1. Sr2NiFeO6 in Fm-3m, #225: r2SCAN+U density 5.72 g/cm³, energy above competing phases 61 meV/atom, states at Fermi level 0.35 per eV per atom
2. NaLi3SiO4 in P1, #1: r2SCAN density 2.50 g/cm³, energy above competing phases 37 meV/atom, cohesive energy 4.90 eV/atom
3. Co2TaIn in Fm-3m: r2SCAN density 11.97 g/cm³, cohesive energy 5.10 eV/atom, states at Fermi level 0.194 per eV per atom
4. half-Heusler LiAlSi: r2SCAN density 1.99 g/cm³, energy above competing phases -100 meV/atom, cohesive energy 3.53 eV/atom
5. ZrTa4Si4 in P21, no spin: r2SCAN+rVV10 density 10.76 g/cm³, cohesive energy 7.21 eV/atom, states at Fermi level 0.445 per eV per atom
6. CaTh2Cu3Si3 in P-6m2: r2SCAN density 7.17 g/cm³, energy above competing phases 5 meV/atom, cohesive energy 5.03 eV/atom, states at Fermi level 0.38 per eV per atom
7. KMnO4 in Pnma: r2SCAN+U density 2.80 g/cm³, energy above competing phases 105 meV/atom [experiment: density 2.7 g/cm³ (given as specific gravity)]
8. chalcopyrite copper aluminium ditelluride: r2SCAN+rVV10 density 5.31 g/cm³, cohesive energy 3.62 eV/atom [experiment: density 5.5 g/cm³ (chalcopyrite)]
9. Cu3Au-type TiIr3: r2SCAN density 18.16 g/cm³, energy above competing phases -109 meV/atom, cohesive energy 7.30 eV/atom, states at Fermi level 0.67 per eV per atom
10. K2CuIrCl6 in R-3, #148: rev-vdW-DF2 density 4.04 g/cm³, energy above competing phases 53 meV/atom
11. Tm3Cu3In3N in P-6: r2SCAN density 9.31 g/cm³, states at Fermi level 0.435 per eV per atom
12. AcRh2B2 in Fddd, #70: r2SCAN density 9.58 g/cm³, cohesive energy 6.05 eV/atom, states at Fermi level 0.352 per eV per atom